Calculated properties

| crystal | symmetry | case | theory | remark | result |
|---|---|---|---|---|---|
| ordered Zr₀.₂₅Ti₀.₇₅Si₂ | Amm2 | Ge incorporated on the Si sublattice (Ge_Si) (next to 2 Si, 4 Ti and 2 Zr), 1 out of 24 | DFT (r2SCAN) | - | density of states within about 0.4 eV of the Fermi energy 0.267 states/eV per atom |
| LaIrSi3 | I4mm | Al substituting for Si (5-fold site), 16.7% Al | DFT (r2SCAN) | - | density of states within about 0.4 eV of the Fermi energy 0.300 states/eV per atom |
| platinum | Fm-3m | - | optB86b-vdW | - | density of states within about 0.4 eV of the Fermi energy 1.468 states/eV per atom |
| C15 CuBe₂ | - | - | DFT (PBEsol) | - | density of states within about 0.4 eV of the Fermi energy 0.163 states/eV per atom |
| C15 Co₂Nb | Fd-3m | Zr incorporated on the Nb sublattice (Zr_Nb), 1 out of 8 | DFT (PBE) | - | density of states within about 0.4 eV of the Fermi energy 1.546 states/eV per atom; spin polarisation in the vicinity of the Fermi level -8.14 %; total spin magnetic moment of the cell 4.645 Bohr magnetons; largest atomic spin magnetic moment 0.339 Bohr magnetons |
| MoSiC₂ | P3m1 | Ga incorporated on the Si sublattice (Ga_Si) (site 1 of 2), 25% Ga-doped | PBE+SOC | - | density of states within about 0.4 eV of the Fermi energy 0.443 states/eV per atom |
| TaNbW2S8 | - | Cl substituting for S (next to 1 Nb, 1 Ta and 1 W) in a sheet, 1 in 24 | DFT (PBE) | - | density of states within about 0.4 eV of the Fermi energy 0.376 states/eV per atom |
| CSi₅ | I-4m2 | - | DFT (LDA) | - | density of states within about 0.4 eV of the Fermi energy 0.099 states/eV per atom |
| tungsten diphosphide | C2/m | Se incorporated on the P sublattice (Se_P) (8-fold site), 1 out of 24 | DFT (PBEsol) | - | density of states within about 0.4 eV of the Fermi energy 0.308 states/eV per atom |
| Cu₃Sr₂O₅ | Immm | - | RPBE | doubtful | density of states within about 0.4 eV of the Fermi energy 0.493 states/eV per atom |
| Ni₂ThB₂C | I4/mmm | Cu incorporated on the Ni sublattice (Cu_Ni), 1 out of 10 | DFT (PBEsol) | - | density of states within about 0.4 eV of the Fermi energy 0.497 states/eV per atom |
| 6R-CaSi2 | R-3m | - | revTPSS | - | density of states within about 0.4 eV of the Fermi energy 0.185 states/eV per atom |
| C15 TaV2 | Fd-3m | Sn substituting for Ta, 1 in 8 | BLYP | - | density of states within about 0.4 eV of the Fermi energy 1.148 states/eV per atom |
| L12 Co₃Nb | - | - | PW91 | - | density of states within about 0.4 eV of the Fermi energy 1.044 states/eV per atom |
| Ga2NAs | R3m | - | DFT (PBE) | - | density of states within about 0.4 eV of the Fermi energy 0.146 states/eV per atom |
| diplatinum silicide | I4/mmm | Ni incorporated on the Pt sublattice (Ni_Pt), 1 out of 16 | DFT (PBEsol) | - | density of states within about 0.4 eV of the Fermi energy 0.289 states/eV per atom |